* tetragonal CdAg2GeS4 [I-42m]: GW (G0W0@r2SCAN) calculated energy gap 1.9 eV [experiment: CdAg2GeS4 (orthorhombic, Pna2_1, Pna21): band gap 2.32 eV]
* trigonal InNa2Rb3F9 [P-3m1]: HSE06 calculated energy gap 0.3 eV
* hexagonal VAuS2 [P63/mmc]: HSE06 calculated energy gap 0.5 eV
* AmO2 [Fm-3m]: HSE06 calculated energy gap 0.7 eV